NaLiAgBi in F-43m, no. 216
functional: DFT-PBEsol
incompressibility: 41 GPa